According to r2SCAN+rVV10, In<sub>2</sub>Li<sub>2</sub>Te<sub>3</sub>S [C2, no. 5] has a minimum Li–S interatomic distance of 2.41 Å, a minimum In–S interatomic distance of 2.51 Å and a minimum Li–Te interatomic distance of 2.75 Å.
At the DFT-r2SCAN level, the gold antimonide Au<sub>2</sub>Sb [Cmcm, no. 63] shows a V/N of 20.8 A^3/atom.
At the r2SCAN+U level, BaCoRhO6 [P1] shows a B/G of 2.61, a speed of longitudinal sound waves of 5.45 km s⁻¹, a transverse elastic wave velocity v<sub>t</sub> of 2.75 km s⁻¹, an average speed of sound of 3.08 km s⁻¹, a Debye temperature T<sub>D</sub> of 380 K and a minimal lattice thermal conductivity (k<sub>min</sub>) of 1.0 W m⁻¹ K⁻¹.
According to DFT-r2SCAN, intermetallic Ba<sub>7</sub>Mg [Fm-3m, no. 225] has a magnetic moment per atom of 0.00 μB/atom.